{"formula": "cubic Sr2FeH6", "sg": "No. 225", "xc": "SevenNet-l3i5 (machine-learned potential)", "volume [Å^3/atom]": 11.5}
{"formula": "KNaH2", "case": "slab cut parallel to the (110) plane, t_film ≈ 10 Å, surface ∥ parent {100}_cubic, outermost K → Tl", "xc": "HSE06@PBE", "calculated band-gap energy [eV]": 2.19}
{"formula": "monoclinic W2Ta2SeSTe6", "sg": "No. 6", "xc": "WC", "density of states within about 0.4 eV of the Fermi energy [states/eV per atom]": 0.443, "alloy formation enthalpy from the Pm parent compounds WTaSeTe3 and WTaSTe3 [meV atom⁻¹]": 4.126}
{"formula": "monoclinic BiSb3STe5", "sg": "No. 8", "case": "neutral Te monovacancy (site 1 of 5), calculated in a cell of 30 atoms", "xc": "PBE+D3(BJ)", "mean outward NN displacement Δr around the defect [Å]": -0.236, "maximum change in position of a host atom [Å]": 0.416}
{"formula": "Al2PSb", "sg": "Cm", "xc": "PBE", "calculated band-gap energy [eV]": 0.83}
{"formula": "orthorhombic IrNiSi2", "sg": "No. 26", "xc": "PET-OMat-S (machine-learned potential)", "isotropic shear modulus μ (Hill approximation) [GPa]": 81.88, "Young's modulus E in the Hill approximation [GPa]": 214.1}
{"formula": "HfSn2S5Se", "case": "isolated sheet", "xc": "r2SCAN", "valence band maximum below the vacuum level [eV]": 6.42}
{"formula": "BiInH6", "sg": "P4/mmm", "case": "neutral H vacancy (next to 2 In), 32-atom cell, from the pure elements", "xc": "PBEsol", "formation enthalpy [eV]": -0.27}
{"formula": "hexagonal close-packed nickel", "case": "(11-20) surface plane, 7.5 Å thick layer", "xc": "PBEsol", "work function φ [eV]": 4.57, "measured": "Ni (Fm-3m): work function 5.04 eV"}
{"formula": "monoclinic SnPtSSe3", "sg": "No. 6", "case": "isolated sheet, 4L", "xc": "HSE06", "calculated band-gap energy [eV]": 0.65}
{"formula": "AlBN2", "case": "isolated sheet", "xc": "HSE06", "calculated band-gap energy [eV]": 4.49}
{"formula": "rhombohedral GaAlNP", "sg": "No. 160", "case": "(11-20) surface plane, 8.6 Å thick layer", "xc": "PBEsol", "CBM depth below vacuum [eV]": 4.45}
{"formula": "trigonal Pt3Se4Te2", "sg": "No. 156", "case": "Nb substituting for Pt (site 2 of 3), substituted fraction x = 1/12", "xc": "PBE+D3(BJ)", "unit cell dimension a [Å]": 3.860, "unit cell dimension c [Å]": 14.97, "⟨d_NN⟩ (dopant site, 6-fold coordination) [Å]": 2.692, "volume change per atom [%]": 1.719}
{"formula": "monoclinic SnPtSe4", "sg": "No. 12", "xc": "PBE+D3(BJ)", "average spacing between neighboring layers [Å]": 5.485}
{"formula": "orthorhombic YScInN3", "sg": "No. 65", "case": "neutral Y monovacancy (site 2 of 2), calculated in a cell of 24 atoms", "xc": "PBE", "remark": "doubtful", "M_tot per cell [μ_B]": 0.927, "largest single-site spin moment (m_max) [μ_B]": 0.073}
{"formula": "wurtzite cadmium monoxide", "sg": "No. 186", "xc": "PBEsol", "unit cell dimension a [Å]": 3.624, "unit cell dimension c [Å]": 5.655, "mass per unit volume [g/cm3]": 6.628, "nearest-neighbor distance averaged over all atoms [Å]": 2.183, "shortest interatomic distance [Å]": 2.183, "measured": "CdO (Fm-3m): density 8.11 g/cm³ (specific gravity)"}
{"formula": "Ga4SbAs3", "sg": "P-43m", "xc": "LDA", "remark": "doubtful: it includes the strain energy of another functional's geometry", "alloy formation enthalpy from the F-43m parent compounds GaSb and GaAs [meV atom⁻¹]": 23.01}
{"formula": "trigonal Ga3NAs2", "sg": "No. 156", "case": "(11-20) surface plane, 3.7 Å thick layer", "xc": "PBEsol", "CBM depth below vacuum [eV]": 3.47}
{"formula": "hexagonal Si3As3N", "sg": "No. 176", "case": "(0001) surface plane, 5.7 Å thick layer", "xc": "HSE06@PBE", "calculated direct gap E_g,dir [eV]": 1.672}
{"formula": "monoclinic CoNiSi4", "sg": "No. 12", "case": "(100) surface plane, 12.3 Å thick layer", "xc": "PBE", "work function φ [eV]": 4.89}
{"formula": "orthorhombic cadmium metatitanate (CdTiO3)", "sg": "No. 74", "case": "neutral Cd monovacancy, 40-atom supercell, referenced to the pure elements", "xc": "PBE", "remark": "doubtful: it includes the strain energy of another functional's geometry", "formation enthalpy [eV]": 4.07}
{"formula": "orthorhombic Al3PAs2", "sg": "No. 44", "case": "neutral As antisite on the P site, calculated in a cell of 30 atoms", "xc": "r2SCAN", "calculated maximum gap around the Fermi energy [eV]": 1.780, "calculated HOMO-LUMO energy gap ΔE_HL [eV]": 1.780}
{"formula": "zinc-blende CdTe", "sg": "F-43m", "xc": "HSEsol", "calculated band-gap energy [eV]": 1.29, "measured": "band gap 1.5 eV (sphalerite, at Γ)"}
{"formula": "PdPtGe2", "sg": "Pmn21", "xc": "PBEsol", "mean interatomic distance between palladium and its 10 nearest neighbouring atoms [Å]": 2.728}
{"formula": "monoclinic Hf3ZrS5Se3", "sg": "No. 6", "case": "neutral S monovacancy (site 4 of 5), 36-atom supercell, referenced to the pure elements", "xc": "PET-OMat-S+D3(BJ) (machine-learned potential)", "formation enthalpy [eV]": 3.32}
{"formula": "tetragonal boron thiophosphate (BPS4)", "sg": "No. 82", "xc": "SevenNet-0+D3(BJ) (machine-learned potential)", "formation enthalpy [eV per atom]": -0.43}
{"formula": "rhombohedral GeSnSTe", "sg": "No. 160", "case": "(11-20) surface plane, 6.3 Å thick layer", "xc": "PBE", "calculated direct gap E_g,dir [eV]": 0.941}
{"formula": "rhombohedral Ga2NP", "sg": "No. 160", "xc": "r2SCAN", "formation enthalpy [eV per atom]": -0.31}
{"formula": "In5GaSe4S2", "sg": "Cm", "case": "sheet, 2 layers", "xc": "HSE06@PBE", "calculated direct gap E_g,dir [eV]": 1.852}
{"formula": "tetragonal In2AlSb3", "sg": "No. 119", "case": "(100) surface plane, 9.1 Å thick layer", "xc": "PBEsol", "valence band maximum below the vacuum level [eV]": 4.65}
{"formula": "orthorhombic W2GeSi3", "sg": "No. 38", "xc": "PBE", "remark": "doubtful", "density of states within about 0.2 eV of the Fermi energy [states/eV per atom]": 0.118}
{"formula": "orthorhombic In2BN3", "sg": "No. 36", "xc": "PBEsol", "volume [Å^3/atom]": 11.3}